DFT results

When trigonal Br9Cr2LiRb3 [No. 164] is calculated with HSE06, the max abs(m) in Cr atomic spheres is 3.27 Bohr magnetons.
We ran r2SCAN on hexagonal CaGaRh3Sn [No. 187] and found that its Ca-3d N(EF) per eV per Ca atom is 0.18, its Rh-4d N(EF) per eV per Rh atom is 0.61, its Ga-4s N(EF) per eV per Ga atom is 0.036, its Ga-4p N(EF) per eV per Ga atom is 0.38, its Sn-5s N(EF) per eV per Sn atom is 0.054 and its Sn-5p N(EF) per eV per Sn atom is 0.41.
When EuNi5 [P6/mmm] is calculated with r2SCAN, the real part of the dielectric constant at a wavelength of 633 nm is -6.8 and the imaginary part of the dielectric function at 633 nm is 23.
We ran r2SCAN on monoclinic Ag2AuBa6Rh [No. 14] and found that its ΔEf is -0.33 eV/atom.
When monoclinic BiLaO4 [No. 15] is calculated with r²SCAN+SOC, the valence-band spin splitting is 0.00 meV, the coefficient α of the SOC-induced valence-band spin splitting is 0.00 eV Å, the CB spin splitting is 0.00 meV and the spin-splitting coefficient α for conduction electrons is 0.00 eV Å.
When monoclinic Am2K3NaO6 [No. 15] is calculated with r2SCAN, the principal EFG component Vzz at the Na site is 0.95 ×10²¹ V/m², the EFG asymmetry parameter η at the Na site is 0.17, the Na NQCC (absolute value) is 2.38 MHz and the highest-frequency Na NQR line is 1.20 MHz.
When rhombohedral AsSbSnZn [No. 160] is calculated with r²SCAN+rVV10, the shear modulus is 28.2 GPa, the E-modulus is 71.5 GPa, the Poisson coefficient is 0.27, the calculated density is 5.68 g/cm^3, the B is 51.9 GPa and the A^U is 0.74.
When orthorhombic FePt5 [No. 65] is calculated with r2SCAN, the elastic constant C44 is 110 GPa, the elastic constant C55 is 122 GPa and the elastic constant C66 is 113 GPa.